First-principles data

[r2SCAN+rVV10] monoclinic protactinium pentachloride (C2/c): vibrational contribution to the free energy at 50 K = 28 meV per atom, vibrational contribution to the free energy at 100 K = 21 meV per atom, vibrational contribution to the free energy at 200 K = -5 meV per atom, vibrational contribution to the free energy at 298 K = -41 meV per atom, vibrational contribution to the free energy at 600 K = -195 meV per atom, vibrational contribution to the free energy at 1000 K = -458 meV per atom
[r2SCAN] pyrite-type ruthenium disulphide (Pa-3), 600 K: frequency at which the normalised accumulated lattice thermal conductivity reaches 50% = 115 cm-1, frequency at which the normalised accumulated lattice thermal conductivity reaches 90% = 290 cm-1